With PBEsol, we obtain for the band of the twist of SiH2 bonded to C and Ge (mixed with the rock of CH3 bonded to Si; one mode per cell) at the reacting site after the step SiH3CH3(g) → SiH2CH3* + H* (at the two atoms of one dimer (bare Ge and bare Ge)) on clean Ge(001)-2×1 (2.6 nm² cell) (remark: not checked against measurements; the product may have lower forms; rough, from few k-points) a sum of the two in-plane components of the infrared intensity per cell of 24 km/mol. Calculations on N on O's site next to Y on Hf's site in HfSiO4 (space group I41/amd) (in its lowest form at each charge) with DD-r²SCAN (remark: the supercell may bias an open shell's anisotropy; not checked against measurements) yield a lowest eigenvalue of the elastic dipole tensor in charge state 0 (positive for lattice expansion) of 13.7 eV, an intermediate principal elastic dipole component, charge 0 (sign convention: positive = expansive) of 17.8 eV and a maximum eigenvalue of the elastic dipole tensor P_ij for q = 0 (positive = expansive) of 21.6 eV. With RPBE, we obtain for CdTe (space group F-43m) (in shear on (110) along [1-10], other stresses relaxed) (remark: the same calculation in r2SCAN missed its lab check; in r2SCAN an instability sets in before the peak) an ideal shear strength τ_max (first peak of true stress vs. strain) of 3.14 GPa. Calculations on the reaction O-Cu(acac)* + N2H4 → O-Cu(NHNH2)* + Hacac (co-reactant's ligand exchange; following O-H* + Cu(acac)2 → O-Cu(acac)* + Hacac; the grafted Cu is bonded to one O of the surface) on low-cristobalite SiO2(101) with 4.9 single silanol groups per square nanometre (1.63 nm² cell) with transition-state theory on HSE06-D3(BJ)//r²SCAN+rVV10 (remark: r2SCAN+rVV10 missed its lab check on barriers; the products lie above the transition state) yield a log10 r (r in s⁻¹ per free site), from the gas phase at 1 Torr and 300 °C of -2.2, a log10 r (r in s⁻¹ per free site), from the gas phase at 1 Torr and 400 °C of -1.6, a base-10 logarithm of the rate constant (s⁻¹) at 100 °C, with the adsorbed state as the initial state of -9.5, a base-10 logarithm of the rate constant (s⁻¹) at 200 °C, with the adsorbed state as the initial state of -4.8, a base-10 logarithm of the rate constant (s⁻¹) at 300 °C, with the adsorbed state as the initial state of -1.6 and a base-10 logarithm of the rate constant (s⁻¹) at 400 °C, with the adsorbed state as the initial state of 0.6. With transition-state theory on HSE06//r²SCAN+rVV10 with r²SCAN+rVV10's prefactor, we obtain for a single Hf adatom on 1L h-BN (remark: the same calculation in r2SCAN+rVV10 missed its lab check on barriers) an adatom hop rate per path along the easy diffusion direction at 25 °C of 7.2e+10 s⁻¹. With rev-vdW-DF2, we obtain for the decomposition of Si2H6* to SiH3SiH2* + H* over Co/Si-terminated CoSi(100) in the presence of coadsorbed CH2CHCH2 (3.4 nm⁻²) (1.17 nm² cell) (remark: the layer rearranges into a higher form than its reference, and a lower one may exist) a Si-H bond length in the transition state (breaking bond) of 2.27 Å, a TS imaginary mode frequency with a frozen slab (absolute value) of 469 cm^-1, a net adsorbate charge at the transition state from Bader analysis of -0.13 e and a zero-point energy contribution to the forward activation barrier of -0.06 eV. Calculations on a substitutional B impurity at the Ga site adjacent to a substitutional Cd impurity at the Ga site in wurtzite GaN (space group P6_3mc) (charge 0, spin 1/2, about C1 symmetry, nucleus: Ga with 4 N at 1.93 to 2.00 Å, 4.39 Å from the atom with the most spin) with PBEsol on HSE06 geometries yield a C_Q(⁶⁹Ga) of 7.87 MHz and a spin-up minus spin-down electron count in the atom's Voronoi cell of 0.008 electrons. Calculations on gaseous Ir(EtCp)(CO)2 (name: dicarbonyl(ethylcyclopentadienyl)iridium) with G0W0@ωB97X-D3(BJ)//ωB97X-D3(BJ) (remark: not checked against measurements) yield a binding energy of occupied level 1, counted from the highest, with levels of like energy grouped of 7.4 eV, a binding energy of occupied level 2, counted from the highest, with levels of like energy grouped of 8.3 eV, a binding energy of occupied level 3, counted from the highest, with levels of like energy grouped of 9.3 eV, a binding energy of occupied level 4, counted from the highest, with levels of like energy grouped of 9.9 eV, a binding energy of occupied level 5, counted from the highest, with levels of like energy grouped of 10.1 eV and a binding energy of occupied level 6, counted from the highest, with levels of like energy grouped of 10.7 eV. Calculations on an Al vacancy near the interface of a SiO2 layer on the polar faces of Al0.25Ga0.75N (5.9 Å into the Al0.25Ga0.75N from interface 1, the metal face, (0001), of Al0.25Ga0.75N against SiO2, at a site bonded to 4 N) with r²SCAN (remark: one site in one model; not converged with the cell's size; an unsure charge correction; the same calculation in HSE06 missed its lab check) yield an E_t − E_v (-1/-2), Al0.25Ga0.75N of 1.15 eV and an E_t − E_v (-2/-3), Al0.25Ga0.75N of 1.66 eV. With r²SCAN, we obtain for a substitutional Hf impurity at the La site adjacent to a substitutional Sr impurity at the La site in hexagonal La2O3 (space group P-3m1) (in its lowest form at each charge) (remark: unreliable, as a carrier is only weakly bound; depends on the cell's size; not checked against measurements) a biaxial strain coefficient of the formation energy ((001) plane, tensile strain positive) in charge state -2, Fermi energy at the valence-band maximum of -49 meV/%, a dE_f/dε for uniaxial stress ∥ [100] (ε > 0 in tension, q = -2, E_F = E_VBM, min. over orientations) of -15 meV/% and a strain coefficient of the formation energy (tension positive) for uniaxial loading along [100] with free lateral relaxation, most positive over orientations, charge -2, Fermi level at E_V of 0 meV/%. Calculations on an Al atom (in CH3Al; bonded to C, and to 3 O of the surface) of the adsorbed product of the step AlMe2* → AlMe* + Me* (earlier: AlMe3 monomer dissociates at its bond to Me) on bare anatase TiO2(101) (coverage 0.86 per nm²) with HSE06 ΔSCF on r²SCAN+rVV10 geometries (remark: its lab check passed, but had no case like this; its calibration, in a metal, may not carry over; the product may have lower forms) yield an Al 2p3/2 binding energy (referenced to the vacuum level of the adsorbate-free surface, calibrated to one measured line) of 79.23 eV. Calculations on a substitutional Mg impurity at the Zr site adjacent to a substitutional Ta impurity at the Zr site in monoclinic O2Zr (charge 0, spin 1/2, about C1 symmetry, nucleus: Zr with 7 O at 2.06 to 2.26 Å, 2.26 Å from the atom with the most spin) with r²SCAN on HSE06 geometries (remark: this charge is never the stable one; the isotropic part is numerically unsure by about 3 MHz; the isotropic part lacks core polarization; in a test radical the isotropic part was over 25% off the all-electron value) yield a ⁹¹Zr Fermi contact term A_iso of 9.79 MHz. With PBEsol on HSE06 geometries, we obtain for Au on a lattice site adjacent to Sb on a lattice site in diamond cubic Si (space group Fd-3m) (charge -1, spin 1/2, about Cs symmetry, nucleus: Si with 4 Si at 2.32 to 2.36 Å, 3.84 Å from the atom with the most spin, mean of 2 alike) a spin-up minus spin-down electron count in the atom's Voronoi cell of 0.017 electrons. With RPBE//rev-vdW-DF2, we obtain for the overall deposition reaction WOCl4(g) + 2 H2(g) → W(s) + 1/2 O2(g) + 4 HCl(g) (remark: this method missed its lab check, putting depositions too far uphill) a ΔE_el for the reaction of 3.58 eV, a thermodynamic driving force as ΔG of reaction at 200 °C, each gas at 1 bar of 2.50 eV, a thermodynamic driving force as ΔG of reaction at 300 °C, each gas at 1 bar of 2.27 eV and a thermodynamic driving force as ΔG of reaction at 400 °C, each gas at 1 bar of 2.05 eV. With G0W0@ωB97X-D3(BJ)//ωB97X-D3(BJ), we obtain for gaseous WH2F4 (name: tetrafluorodihydridotungsten) (remark: not checked against measurements) a binding energy of occupied level 1, counted from the highest, with levels of like energy grouped of 12.0 eV, a binding energy of occupied level 2, counted from the highest, with levels of like energy grouped of 14.8 eV, a binding energy of occupied level 3, counted from the highest, with levels of like energy grouped of 15.0 eV, a binding energy of occupied level 4, counted from the highest, with levels of like energy grouped of 15.5 eV, a binding energy of occupied level 5, counted from the highest, with levels of like energy grouped of 16.0 eV and a binding energy of occupied level 6, counted from the highest, with levels of like energy grouped of 16.4 eV. Calculations on an ordered monolayer of the thiol C8H18S (R-SH → RS* + ½ H2, R = octyl) on tetragonal W2N of β-Mo2N type, bare (001) surface (3.64 molecules per nm², 2 per cell) with rev-vdW-DF2 (remark: this kind of calculation missed its lab check) yield an adlayer thickness from the outermost atom of the uncoated surface to that of the adsorbates, disregarding hydrogen of 8.4 Å.